ordered LiBiSe₀.₇₅S₀.₂₅ in Cm, No. 8 / SOGGA / energy of mixing from LiBiS and LiBiSe in the P21/m structure: -2.190 meV/atom